formula & symmetry & system & theory & remark & result \\
\hline
Sn6SiGe3 & Imm2 & - & PBEsol & - & calculated electronic band gap 0.00 eV \\
Mg$_3$Cd$_4$S$_6$Se & Cm & substitutional arsenic on the sulfur site (site 2 of 6), substitution level 1/12 & r2SCAN & - & lattice parameter a 13.77 Å; lattice parameter b 4.150 Å; lattice parameter c 12.28 Å; ⟨d⟩ from the doped site to its 4 NNs 2.621 Å; ΔV$_{atom}$/V$_{atom}$ 1.313 % \\
CsVI3 & P63/mmc & neutral V interstitial, 30-atom cell & HSE06 & not the ground state; doubtful: two programs disagree under PBEsol & largest single-site spin moment (m$_{max}$) 2.820 μ_B \\
Y3PtZn2 & P-3m1 & neutral Y vacancy (8-fold site), 36-atom cell, from the pure elements & r2SCAN & doubtful & defect formation enthalpy ΔH$_f$ 2.49 eV \\
SrCO3 & Ama2 & - & HSE06 & - & calculated electronic band gap 6.29 eV \\
Hf5FeSb2 & C2/c & - & r2SCAN & - & lattice parameter a 12.18 Å; lattice parameter b 10.83 Å; lattice parameter c 5.560 Å \\
Co2PdNi2 & I4/mmm & (110) surface, 3.6 Å film & PBEsol+DMFT & - & largest paramagnetic-state d-shell local moment at long times 1.819 μ_B; max. d-shell μ$_{inst}$ 1.944 μ_B \\
Cu$_2$SiS$_3$ & Cmc2$_1$ & substitutional gallium on the copper site, substitution level 1/12 & PBEsol & - & ΔE$_{sub}$ 1.52 eV \\
cubic triniobium tin & - & substitutional copper on the niobium site, substitution level 1/24 & r²SCAN+SOC & - & DOS within ~0.4 eV of E$_F$ 0.902 states/eV per atom \\
Ni$_2$GaSi & P4/mmm & - & PBEsol & - & DOS within ~0.2 eV of E$_F$ 0.242 states/eV per atom; Fermi-surface average of v$_F$ 7.751 10⁵ m/s; G$_{VRH}$ 50.40 GPa; Young's modulus (Voigt–Reuss–Hill average) 138.1 GPa; elastic modulus C$_{11}$ 225.6 GPa; elastic modulus C$_{12}$ 165.7 GPa \\
Li$_2$SnS$_3$ & C2/c & neutral tin vacancy (site 2 of 2), 24 atoms/cell & r²SCAN+rVV10 & - & total spin magnetic moment of the cell 4 μ_B; largest single-site spin moment (m$_{max}$) 0.434 μ_B \\
Sc$_5$Cu$_4$Al & - & slab model of the (101) surface, ~13 Å slab cut parallel to {510} of the cubic parent structure, with Ag occupying the outermost Cu sites & r2SCAN & doubtful & electron work function 3.63 eV \\
CoNi$_2$Ir & P4/mmm & - & r2SCAN & - & calculated density 12.95 g cm⁻³; mean nearest-neighbour (NN) spacing 2.527 Å; average bond length from Ir to its 12 closest atoms 2.557 Å; average bond length from Ni to its 12 closest atoms 2.557 Å \\
CaBi2O4 & Fdd2 & (110) surface, 8.2 Å film & HSE12s & - & calculated electronic band gap 2.63 eV \\
BaMg4GeSi2 & P4/mmm & neutral Mg-on-Si antisite, 32-atom cell & LDA & - & DOS within ~0.4 eV of E$_F$ 0.216 states/eV per atom \\
Zn5S3Te2 & Cm & neutral Te vacancy (site 2 of 2), 30-atom cell & LDA & - & calculated largest energy gap near the Fermi level 0.536 eV; calculated highest occupied to lowest unoccupied eigenvalue gap 0.536 eV \\
In$_5$GaAs$_2$Sb$_4$ & Pm & - & r2SCAN & - & DOS within ~0.4 eV of E$_F$ 0.487 states/eV per atom \\
Fe$_2$CoPdNi$_2$ & - & slab model of the (100) surface, ≈11-Å-thick layer with the outermost Ni substituted by Ir, indices in the ordered crystal's lattice basis & PBEsol & - & magnetization M 1.45 μB per atom \\
K2PdTe2 & Immm & (100) surface, 12.0 Å film & HISS & - & electron work function 3.50 eV \\
MoCoGa & I4mm & - & vdW-DF2 & - & magnetization M 0.10 μB per atom \\
Y$_5$ScN$_6$ & C2/m & - & PBEsol & - & G$_{VRH}$ 131.3 GPa; Young's modulus (Voigt–Reuss–Hill average) 315.3 GPa; isotropic Poisson ratio (VRH) 0.201; polycrystalline longitudinal sound velocity 7.810 km s⁻¹; transverse elastic wave velocity in the polycrystal 4.778 km s⁻¹; Debye temperature (elastic) 654.8 K \\
LiLa$_2$FeO$_6$ & R-3 & substitutional zinc on the iron site, substitution level 1/4 & PBEsol & not the ground state; doubtful: the moment doesn't fit the electron count, so bands are partly filled on this k-mesh & total spin magnetic moment of the cell 11.43 μ_B; largest single-site spin moment (m$_{max}$) 2.211 μ_B \\
Zr$_2$AlSi$_2$ (100) & Immm & 3.9-Å-thick slab & r²SCAN+SOC & doubtful: it includes the strain energy of another functional's geometry & specific surface energy 1.80 J/m^2 \\
CuBi$_3$O$_6$ (110) & P2/m & 12.6-Å-thick slab & HSE06 & - & mean nearest-neighbour (NN) spacing 2.010 Å; film thickness (nucleus to nucleus) 10.77 Å; minimum interatomic distance 1.799 Å \\
La$_4$Zn$_2$O & I4/mmm & - & MACE-MPA-0 (machine-learned potential) & - & B$_0$ 57 GPa \\
TiV$_2$Mn & Immm & neutral vanadium-on-manganese antisite defect, 36-atom supercell, elemental reference states & HSE06 & doubtful: it includes the strain energy of another functional's geometry & defect formation enthalpy ΔH$_f$ -0.53 eV \\
NbVMo$_2$Pt$_8$ & Fmmm & - & r2SCAN & - & calculated density 17.32 g cm⁻³; mean nearest-neighbour (NN) spacing 2.738 Å; lattice parameter a 5.516 Å; lattice parameter b 7.881 Å; lattice parameter c 16.73 Å; average bond length from Nb to its 12 closest atoms 2.778 Å \\
Ca$_7$CuPt$_2$O$_{12}$ & C2 & substitutional bismuth on the platinum site, substitution level 1/4 & r2SCAN & - & total spin magnetic moment of the cell 1 μ_B; largest single-site spin moment (m$_{max}$) 0.622 μ_B \\
BaNi2Al9 & P6/mmm & Cu substituting for Ni, 1 in 4 & r2SCAN & - & lattice parameter a 7.941 Å; lattice parameter c 3.957 Å; ⟨d⟩ from the doped site to its 9 NNs 2.506 Å; ΔV$_{atom}$/V$_{atom}$ 0.941 % \\
ordered Sn$_{0.6}$Ge$_{0.1}$Si$_{0.3}$ & P1 & neutral silicon vacancy (next to 1 Ge and 3 Si), 30-atom supercell, elemental reference states & LDA & doubtful: it includes the strain energy of another functional's geometry & defect formation enthalpy ΔH$_f$ 1.30 eV \\
K$_2$SnBr$_4$ (100) & C2/m & 12.4-Å-thick slab & GW (G₀W₀@r²SCAN) & - & calculated E$_g$ (direct) 5.353 eV \\
Ti2ZnGe3 & - & (110) film, about 8 Å thick (on the ordered crystal's own axes), with Zr for the outermost Ti & HSE06 & - & calculated electronic band gap 0.00 eV \\